Simulation summary

PBEsol run on BTaO4 (I41/amd), Si substituting for B, 1 in 6 finished: a = 6.301 Å, c = 5.546 Å, average distance from the impurity site to the 4 nearest atoms = 1.604 Å, volumetric strain based on volume per atom = 3.524 %
LDA run on rhombohedral N2 Si1 Zn1 (R3m) finished: a = 3.039 Å, c = 15.34 Å, density ρ = 4.933 g cm⁻³, mean nearest-neighbour distance = 1.769 Å, closest atom–atom distance = 1.647 Å
rev-vdW-DF2 run on GeBi2SeTe3 (R3m) finished: a = 4.292 Å, c = 41.09 Å, density ρ = 7.238 g cm⁻³, mean nearest-neighbour distance = 3.005 Å, average interlayer distance d = 13.70 Å
PBEsol run on cubic intermetallic Fe7Ru (Im-3m) finished: a = 5.696 Å